DFT results

| Crystal | Case | Method | Remark | IR intensity per cell from the dynamic dipole normal to the surface [km/mol] |
|---|---|---|---|---|
| α-cristobalite SiO2(101) slab bearing 4.9 single silanols (≡Si-OH) per square nanometer of surface | band of the antisymmetric Si-O stretch of O bonded to two Si (mixed with the rock of CH3 bonded to N; one mode per cell) at the reacting site after the step O-SiMe3* + SiH(NMe2)3 → O-SiH(NMe2)2* + SiMe3(NMe2) (earlier: SiMe3(NMe2) binds at O-H and loses NMe2 as HNMe2), cell area 1.6 nm² | r2SCAN+rVV10 | not checked against measurements; the product may have lower forms | 190 |
| pristine Si(001)(2×1) | band of the wag of SiH2 bonded to C and Ge (mixed with the rock of CH3 bonded to Si; Si-C stretch of CH3 bonded to Si; one mode per cell) at the reacting site after the step SiH3CH3(g) → SiH2CH3* + H* (at the two atoms of one dimer (bare Si and bare Ge)), cell area 2.4 nm² | rev-vdW-DF2 | not checked against measurements; the product may have lower forms | 8.0 |
| amorphous InGaZnO4 with 6.9 OH per nm² | band of the twist of SiH2 bonded to N and O (one mode per cell) at the reacting site before the step O-H* + O-SiH2(NEt2)* → (O)2SiH2* + HNEt2 (earlier: SiH2(NEt2)2 binds at O-H and loses NEt2 as HNEt2), 1.2 nm² cell | rev-vdW-DF2 | not checked against measurements; one small patch, and a learned potential made the glass | 0.9 |
| β-Si3N4(0001) functionalized with NH2 at 6.0/nm² and NH at 6.0/nm² | band of the rock of CH3 bonded to O (4 modes per cell) at the reacting site after the step N-H* + SiPh(OMe)3 → N-SiPh(OMe)2* + MeOH, cell area 1.5 nm² | r2SCAN+rVV10 | not checked against measurements; the product may have lower forms | 8.2 |
| pristine Ru(0001) slab | band of the C-H stretch of CH3 bonded to N (the higher in wavenumber of 2 such; 2 modes per cell) at the reacting site before the step SiMe3* → SiMe2* + Me* (earlier: SiMe3(NMe2) dissociates at its bond to NMe2), cell area 1.0 nm² | rev-vdW-DF2 | not checked against measurements | 39 |